Calculated properties

Formula  Symmetry  Case  Method  Magnetization M [μB per atom]
ordered CrZr0.5Ti0.5N2  Pmm2, No. 25  -  PBE  0.54
Co3Zn2O8  P6_3mc, No. 186  (0001) in-plane biaxial strain of -0.5%  r2SCAN  0.23